{"formula": "In₂AlSbAs₂", "sg": "P3m1", "xc": "PET-MAD-S 1.6 (machine-learned potential)", "isotropic shear modulus μ (Hill approximation) [GPa]": 26.23, "E_Hill [GPa]": 67.89, "second-order elastic constant C11 [GPa]": 91.53, "second-order elastic constant C12 [GPa]": 36.81, "second-order elastic constant C13 [GPa]": 32.88, "second-order elastic constant C33 [GPa]": 107.2}
{"formula": "AgHfSb", "sg": "P4/nmm", "xc": "PET-OMat-S (machine-learned potential)", "remark": "doubtful: it relaxed to a cell whose proportions differ from the given one's by over 8%", "isotropic shear modulus μ (Hill approximation) [GPa]": 19.46, "E_Hill [GPa]": 53.36, "second-order elastic constant C11 [GPa]": 88.01, "second-order elastic constant C12 [GPa]": 49.48, "second-order elastic constant C13 [GPa]": 56.00, "second-order elastic constant C33 [GPa]": 137.0}
{"formula": "RbZnAs", "sg": "P-6m2", "xc": "DFT (PBEsol)", "isotropic shear modulus μ (Hill approximation) [GPa]": 22.71, "E_Hill [GPa]": 55.65, "second-order elastic constant C11 [GPa]": 96.77, "second-order elastic constant C12 [GPa]": 30.12, "second-order elastic constant C13 [GPa]": 7.47}
{"formula": "anti-Ruddlesden–Popper Ca4As2O", "sg": "I4/mmm", "xc": "PET-OMAD-S (machine-learned potential)", "isotropic shear modulus μ (Hill approximation) [GPa]": 42.78, "E_Hill [GPa]": 103.3, "second-order elastic constant C11 [GPa]": 127.7, "second-order elastic constant C12 [GPa]": 25.64, "second-order elastic constant C13 [GPa]": 28.39, "second-order elastic constant C33 [GPa]": 111.0}